r2SCAN+rVV10 run on NpOI in P4/nmm finished: me* (DOS) = 11 m0, conduction-band effective DOS at room temperature = 9.3e+20 per cm³, energy of the next same-spin conduction band above the lowest conduction band = 0.00 eV, effective hole mass = 9.1 m0, density of states effective mass of holes = 14 m0, valence-band effective DOS at room temperature = 1.3e+21 per cm³
r2SCAN+rVV10 run on HgPbNa2Cl6 in R3 finished: me* (DOS) = 2.6 m0, conduction-band effective DOS at room temperature = 1e+20 per cm³, gap to the next-higher conduction band = 1.98 eV, effective hole mass = 1.9 m0, density of states effective mass of holes = 4.6 m0, valence-band effective DOS at room temperature = 2.4e+20 per cm³
DFT (r2SCAN) run on ReNdLi2N4 in Pmn21 finished: me* (DOS) = 1.4 m0, conduction-band effective DOS at room temperature = 4.3e+19 per cm³, gap to the next-higher conduction band = 0.07 eV, effective hole mass = 1.1 m0, density of states effective mass of holes = 1.5 m0, valence-band effective DOS at room temperature = 4.5e+19 per cm³
r2SCAN+rVV10 run on C4H10CdN6OS2 in P2/c finished: me* (DOS) = 6.2 m0, conduction-band effective DOS at room temperature = 3.9e+20 per cm³, gap to the next-higher conduction band = 0.00 eV, effective hole mass = 2.4 m0, density of states effective mass of holes = 5.5 m0, valence-band effective DOS at room temperature = 3.2e+20 per cm³
r2SCAN+U run on FeCu2SbO6 in P1 finished: me* (DOS) = 14 m0, conduction-band effective DOS at room temperature = 1.3e+21 per cm³, energy of the next same-spin conduction band above the lowest conduction band = 0.08 eV, effective hole mass = 4.8 m0, density of states effective mass of holes = 5.3 m0, valence-band effective DOS at room temperature = 3e+20 per cm³
r2SCAN+rVV10 run on RbBrCl in I4/mmm finished: me* (DOS) = 2.3 m0, conduction-band effective DOS at room temperature = 8.7e+19 per cm³, gap to the next-higher conduction band = 2.35 eV, effective hole mass = 2.4 m0, density of states effective mass of holes = 11 m0, valence-band effective DOS at room temperature = 8.9e+20 per cm³
DFT (r2SCAN) run on Zn2PbSrF8 in I-4 finished: me* (DOS) = 1.3 m0, conduction-band effective DOS at room temperature = 3.9e+19 per cm³, gap to the next-higher conduction band = 1.14 eV, effective hole mass = 4.2 m0, density of states effective mass of holes = 9.1 m0, valence-band effective DOS at room temperature = 6.9e+20 per cm³
r2SCAN+rVV10 run on C7H15NO5 in P21 finished: me* (DOS) = 4.5 m0, conduction-band effective DOS at room temperature = 2.4e+20 per cm³, gap to the next-higher conduction band = 0.04 eV, density of states effective mass of holes = 28 m0, valence-band effective DOS at room temperature = 3.6e+21 per cm³, energy spacing of the two uppermost valence bands = 0.00 eV
DFT (r2SCAN) run on TiPbO4 in I41md finished: me* (DOS) = 0.56 m0, conduction-band effective DOS at room temperature = 1.1e+19 per cm³, gap to the next-higher conduction band = 0.00 eV, effective hole mass = 1.9 m0, density of states effective mass of holes = 1.9 m0, valence-band effective DOS at room temperature = 6.7e+19 per cm³
DFT (r2SCAN) run on Nb2NdCsO7 in P4/mmm finished: me* (DOS) = 1.2 m0, conduction-band effective DOS at room temperature = 3.3e+19 per cm³, gap to the next-higher conduction band = 0.11 eV, effective hole mass = 2.7 m0, density of states effective mass of holes = 5.2 m0, valence-band effective DOS at room temperature = 3e+20 per cm³
r2SCAN+rVV10 run on C7H11N3O in P21/m finished: me* (DOS) = 7.5 m0, conduction-band effective DOS at room temperature = 5.1e+20 per cm³, gap to the next-higher conduction band = 0.00 eV, effective hole mass = 11 m0, density of states effective mass of holes = 12 m0, valence-band effective DOS at room temperature = 1.1e+21 per cm³
r2SCAN+rVV10 run on Cu2CaK2Cl6 in C2/m finished: me* (DOS) = 0.52 m0, conduction-band effective DOS at room temperature = 9.4e+18 per cm³, gap to the next-higher conduction band = 0.91 eV, effective hole mass = 4.2 m0, density of states effective mass of holes = 5.4 m0, valence-band effective DOS at room temperature = 3.2e+20 per cm³